compound & system & method & remark & ETS − EFS [eV] \\
\hline
Si(001)/Si4O5N2 interface & Si dangling bond (backed by three Si, a model of the Pb1 centre) near the interface, 1.0 Å into the Si from interface 2, total charge 0, reaction: Si• + H2O → Si-OH + H & LC-ωPBE & one path at one site in one model; the bonds that change differ from those named; the released atom ends up bonded, not free; not checked against measurements & 0.51 \\
ordinary oxygen site in the vicinity of the interface of amorphous Al2O3 on amorphous InGaZnO4 & 3.9 Å into the amorphous InGaZnO4 from interface 2, total charge +1, reaction: O-H → H on another O, sought towards the channel's middle & HSE06 & one path at one site in one model; may include a change elsewhere in the stack; the products have a lower arrangement; not checked against measurements & 0.74 \\